First-principles data

Ga2AlBSb4 [I-42m] by DFT (r2SCAN) => lowest zone-centre optic mode frequency (negative when imaginary) 72.00 cm^-1, isotropic average of the lattice thermal conductivity tensor at room temperature 34.95 W/(m K), phonon thermal conductivity κph in the plane normal to c at room temperature 36.36 W/(m K), c-axis lattice thermal conductivity at room temperature 32.13 W/(m K), orientation-averaged phonon thermal conductivity at room temperature for isotopically pure material 35.74 W/(m K)
Ga4Al3NP6 [R3m] by DFT (r2SCAN) => lowest zone-centre optic mode frequency (negative when imaginary) 47.10 cm^-1
CaPN [P21/m] by DFT (PBEsol) => lowest zone-centre optic mode frequency (negative when imaginary) 115.6 cm^-1
CuCsSi2 [P42/mmc] by DFT (PBEsol) (remark: doubtful: the pseudopotential, basis or grid may have caused an error) => lowest zone-centre optic mode frequency (negative when imaginary) -166.0 cm^-1
TiAs [P-6m2], -3% biaxial strain in the (0001) plane by hybrid DFT (HSE06) => lowest zone-centre optic mode frequency (negative when imaginary) 264.9 cm^-1
Sr3GeO5 [P-43m] by DFT (PBEsol) => lowest zone-centre optic mode frequency (negative when imaginary) 93.19 cm^-1, relative permittivity εr (electronic contribution, averaged over directions) 3.514, orientationally averaged refractive index in the long-wavelength limit 1.875, birefringence (ne − no) 0.000
Al2CdZnBr8 [P1], on the lattice of ZnCdAl2Cl8 by rVV10 => lowest zone-centre optic mode frequency (negative when imaginary) 31.43 cm^-1
Mg3RbKGeP4 [P2], +2.4% uniaxial strain along [001], other dimensions held by DFT (r2SCAN) => lowest zone-centre optic mode frequency (negative when imaginary) 46.81 cm^-1
Pd5Ru [P-62m], +3% uniaxial strain along [11-20] by DFT (r2SCAN) => lowest zone-centre optic mode frequency (negative when imaginary) 91.36 cm^-1
BaCu2Te2 [I4/mmm] by DFT (PBEsol) (remark: doubtful: two programs disagree under PBEsol) => lowest zone-centre optic mode frequency (negative when imaginary) 25.36 cm^-1
K2CsAsO4 [I-42m], at 2.5 GPa by DFT (r2SCAN) => lowest zone-centre optic mode frequency (negative when imaginary) 58.40 cm^-1, relative permittivity εr (electronic contribution, averaged over directions) 2.617, orientationally averaged refractive index in the long-wavelength limit 1.618, birefringence (ne − no) -0.001
Mg8SeSTe6 [Pm] by DFT (r2SCAN) => lowest zone-centre optic mode frequency (negative when imaginary) 43.41 cm^-1
SnS2 [Pnnm] by vdW-DF2 => lowest zone-centre optic mode frequency (negative when imaginary) -70.01 cm^-1
Al3InP3Sb [P3m1] by DFT (PBEsol) => lowest zone-centre optic mode frequency (negative when imaginary) 45.25 cm^-1
Ni2LaMgGe2 [P-3m1] by PET-OMat-S (machine-learned potential) => lowest zone-centre optic mode frequency (negative when imaginary) 79.63 cm^-1
TiSi3C4 [Amm2] by DFT (PBEsol) => lowest zone-centre optic mode frequency (negative when imaginary) 184.9 cm^-1, relative permittivity εr (electronic contribution, averaged over directions) 10.37, orientationally averaged refractive index in the long-wavelength limit 3.220